Compound & Symmetry & Functional & Result \\
\hline
MgZn3S4 & I-42m & r²SCAN & conduction-band effective mass 0.23 m_0 \\
intermetallic SrGa & P1̄ & r²SCAN & calculated E_gap 0.00 eV \\
Y₃PdPt₂In₂Sn & Amm2 & r²SCAN & K0 108 GPa \\
Rb₂NaFeOF₅ & I4mm & r2SCAN+U & magnitude of CQ(O) 8.72 MHz; O NQR frequency ν_NQR (highest line) 2.61 MHz \\
palladium copper antimonide Pd₄CuSb₂ & P4/mmm & r²SCAN & bare conduction-electron plasma energy Ep 6.61 eV; smallest principal value of unscreened ħω_p 6.09 eV; first (lowest) plasmon energy 12.88 eV; −ε1/ε2 at 633 nm 0.80; total solar absorptance of an opaque surface 33 %; luminous transmittance of a 10 nm thick film 54 % \\
stibiopalladinite (Pd₅Sb₂) & - & r²SCAN & Drude plasma energy ħΩ_p 2.04 eV; rms band velocity at the Fermi level 3.04 ×10⁵ m/s; ρ·λ 38.8 ×10⁻¹⁶ Ω m²; minimum plasma energy ħω_p 2.00 eV; max. plasma freq. 2.11 eV; electrical resistivity times electron mean free path (ρ·λ) for transport along the best axis 34.6 ×10⁻¹⁶ Ω m² \\
intermetallic Cu₄Au₃Al & P4/mmm & r²SCAN & smallest copper–copper separation d_min 2.54 Å; shortest Cu–Al distance 2.56 Å; shortest Cu–Au distance 2.66 Å \\
KCmS₂ & R3̄m & r2SCAN+rVV10 & minimum Cm–S interatomic distance 2.81 Å; shortest K–S distance 3.19 Å \\